Task: estimate the r2SCAN ΔSCF on r2SCAN+rVV10 geometries result for a C atom (in C4H10Al; bonded to 3 H and C; one of 2 alike) of reacted AlEt3 (split into C4H10Al (on O) and C2H5 (on Si)) on amorphous SiO2 after drying, with 1.4 free OH/nm² and exposed, strained Si centers (coverage 0.69 per nm²) (remark: its lab check passed, but had no case like this; one small patch, and a learned potential made the glass; the surface is metastable, as it has a lower form; other products may be lower).
Answer: core-level C 1s binding energy (from the vacuum level of the adsorbate-free surface, calibrated to one measured line) 290.09 eV

Q: What does r2SCAN ΔSCF on r2SCAN+rVV10 geometries give for a C atom (in C6H15HfN2; bonded to 2 H, N and C) of the adsorbed product of the step O-Hf(NEtMe)3* → O-Hf(NEtMe)(NMeCHMe)* + HNEtMe (earlier: Hf(NEtMe)4 binds at O-H and loses NEtMe as HNEtMe) on hydroxylated (-111) surface of monoclinic HfO2 with 2.3 terminal and 2.3 bridging OH groups per nm² (coverage 0.76 per nm²) (remark: its lab check passed, but had no case like this; the product may have lower forms)?
A: The core-level C 1s binding energy (from the vacuum level of the adsorbate-free surface, calibrated to one measured line) is 290.74 eV.